At the PET-MAD (a learned potential) level, O hopping along O-Si⁴⁺-O at a Si(110)/SiO2 interface, model G (around 40: Si-O-Si 165° and 133°) at -0.1% strain shows a site energy difference (final site minus initial site) of -0.211 eV and an E_mig of 0.594 eV.